formula  system  functional  remark  result
OH-terminated α-cristobalite SiO2(101) with 4.9 single Si-OH groups per nm²  band of the bend of OH bonded to Si (mixed with the Si-O stretch of OH bonded to Si; motion of the slab's own bonds; one mode per cell) at the reacting site after the step O-HfBr3* + H → O-HfBr2* + HBr (earlier: HfBr4 binds at O-H and loses Br as HBr), 1.6 nm² cell  PBEsol  such values missed their lab check in r2SCAN+rVV10; the product may have lower forms  harmonic wavenumber 908 cm⁻¹
Pd(111) (clean surface)  surface Pd atom (bonded to 9 Pd, and to Cl of the adsorbate; 0.1 Å above the adsorbate-free surface's top heavy atom; one of 7 alike) beside the adsorbed product of the step MoCl5 → MoCl4* + Cl*, coverage 0.95 per nm²  r2SCAN ΔSCF on r2SCAN+rVV10 geometries  its lab check passed, but had no case like this; may be in another magnetic state; the product may have lower forms  BE(Pd 3d5/2) relative to the Fermi edge with single-line experimental calibration 334.95 eV; Pd 3d5/2 BE shift from the substrate signal -0.14 eV; initial-state Pd 3d5/2 chemical shift referenced to the substrate signal -0.28 eV; final-state relaxation term in BE(Pd 3d5/2) − BE(substrate Pd 3d5/2) 0.14 eV
a Si vacancy near the interface of Al2O3 on 4H-SiC(0001)  0.8 Å into the 4H-SiC from interface 1, the Si face, (0001), of 4H-SiC against Al2O3, at a site bonded to 3 C + 1 O, Fermi level at the VBM of 4H-SiC, against Si  HISS  one site in one model; the defect moves or rebonds away from this site; not checked against measurements  ΔHf (q = +2) 3.87 eV; ΔHf (q = +1) 6.09 eV
gaseous ReOCl2  name: dichlorooxorhenium  binary-encounter-Bethe (BEB) theory on G0W0 levels//ωB97X-D3(BJ)  not checked against measurements  total electron impact ionisation cross-section at 70 eV 13.2 Å²; total electron impact ionisation cross-section at 100 eV 12.9 Å²; total electron impact ionisation cross-section at 200 eV 10.3 Å²; total electron impact ionisation cross-section at 500 eV 6.06 Å²; total electron impact ionisation cross-section at 1000 eV 3.68 Å²